First-principles data

Au4 Cu4 Sn1 in I4/m by r²SCAN → product of resistivity and electron mean free path along the least favourable axis 12.8 ×10⁻¹⁶ Ω m²
Bi1 S2 Sc4 in Cmcm by r²SCAN → product of resistivity and electron mean free path along the least favourable axis 51.8 ×10⁻¹⁶ Ω m²
Al2 Ga2 Sn1 in P4/mbm by r²SCAN → product of resistivity and electron mean free path along the least favourable axis 9.30 ×10⁻¹⁶ Ω m²
Pu5Pb4 in P63/mcm by r²SCAN → product of resistivity and electron mean free path along the least favourable axis 70.6 ×10⁻¹⁶ Ω m², current spin polarisation P -77 %